{"formula": "NiAl2", "sg": "I4/mmm", "case": "neutral point defect C_{i}, 27-atom cell", "xc": "DFT-LDA", "average DOS within approximately ±0.4 eV of the Fermi level [states/eV per atom]": 0.334}